Q: What does EAM (force field) give for FeCoPtNi5 in P4/mmm?
A: The Hill-averaged shear modulus G_H is 67.24 GPa, the Hill-averaged Young's modulus is 179.7 GPa, the elastic constant C11 is 237.6 GPa, the elastic constant C12 is 156.5 GPa, the elastic constant C13 is 162.6 GPa and the elastic constant C33 is 207.7 GPa.

Task: estimate the SevenNet-l3i5 (machine-learned potential) result for Sr2SbNbO6 in P4/mmm, tetragonal.
Answer: Hill-averaged shear modulus G_H 56.85 GPa, Hill-averaged Young's modulus 146.8 GPa, elastic constant C11 253.2 GPa, elastic constant C12 47.67 GPa, elastic constant C13 55.45 GPa and elastic constant C33 229.3 GPa

Task: estimate the PBEsol result for ordered Sc0.75Al0.25N in Pmmm, orthorhombic.
Answer: Hill-averaged shear modulus G_H 164.2 GPa, Hill-averaged Young's modulus 394.4 GPa, Poisson's ratio (Hill) 0.201, polycrystalline longitudinal sound velocity 10.10 km/s and S-wave velocity of the polycrystalline material 6.178 km/s

Task: estimate the LDA result for CSi11 in R3, rhombohedral.
Answer: Hill-averaged shear modulus G_H 69.92 GPa, Hill-averaged Young's modulus 171.9 GPa, elastic constant C11 209.8 GPa, elastic constant C12 59.73 GPa and elastic constant C13 41.02 GPa

Q: What does r²SCAN give for KLaTi2O6 in Fm-3m, cubic?
A: The Hill-averaged shear modulus G_H is 117.6 GPa, the Hill-averaged Young's modulus is 294.2 GPa, the elastic constant C11 is 357.7 GPa, the elastic constant C12 is 116.2 GPa and the elastic constant C44 is 115.6 GPa.

Task: estimate the SevenNet-0 (machine-learned potential) result for FePtPd3Ni3 in P-4m2.
Answer: Hill-averaged shear modulus G_H 30.45 GPa, Hill-averaged Young's modulus 86.69 GPa, elastic constant C11 210.7 GPa, elastic constant C12 207.0 GPa, elastic constant C13 162.5 GPa and elastic constant C33 222.4 GPa

Task: estimate the PET-OMat-S (machine-learned potential) result for HfTiV2Si4 in Pm, monoclinic.
Answer: Hill-averaged shear modulus G_H 92.79 GPa, Hill-averaged Young's modulus 232.1 GPa, Poisson's ratio (Hill) 0.251, polycrystalline longitudinal sound velocity 6.686 km/s, S-wave velocity of the polycrystalline material 3.856 km/s and θ_D from the mean sound velocity 520.9 K

Q: What does PET-MAD-S 1.6 (machine-learned potential) give for CuGaSTe in Aem2, orthorhombic?
A: The Hill-averaged shear modulus G_H is 27.46 GPa, the Hill-averaged Young's modulus is 71.67 GPa, the max. Γ phonon freq. (computed cell) is 317.8 cm⁻¹ and the total energy with respect to the I212121-ordered phase is 34.25 meV atom⁻¹.

Task: estimate the MACE-MPA-0 (machine-learned potential) result for Mg4Se3S in Pm-3m.
Answer: Hill-averaged shear modulus G_H 43.66 GPa, Hill-averaged Young's modulus 106.5 GPa, elastic constant C11 118.7 GPa, elastic constant C12 35.51 GPa, elastic constant C44 45.11 GPa and Poisson's ratio (Hill) 0.219

Q: What does SevenNet-l3i5 (machine-learned potential) give for TaCo2Al in P4/mmm, tetragonal (remark: doubtful: it relaxed to a cell whose proportions differ from the given one's by over 8%)?
A: The Hill-averaged shear modulus G_H is 54.28 GPa, the Hill-averaged Young's modulus is 150.9 GPa, the elastic constant C11 is 308.5 GPa, the elastic constant C12 is 162.6 GPa, the elastic constant C13 is 215.8 GPa and the elastic constant C33 is 254.6 GPa.

Q: What does PET-OMat-S (machine-learned potential) give for Cd5Sn in R32, rhombohedral?
A: The Hill-averaged shear modulus G_H is 2.63 GPa, the Hill-averaged Young's modulus is 7.73 GPa, the elastic constant C11 is 52.88 GPa, the elastic constant C12 is 44.80 GPa, the elastic constant C13 is 33.25 GPa and the elastic constant C33 is 54.93 GPa.

Task: estimate the PET-OMat-S (machine-learned potential) result for Fe6GeAs in R-3m.
Answer: Hill-averaged shear modulus G_H 67.10 GPa, Hill-averaged Young's modulus 176.6 GPa, elastic constant C11 266.9 GPa, elastic constant C12 117.1 GPa, elastic constant C13 95.24 GPa and elastic constant C33 292.2 GPa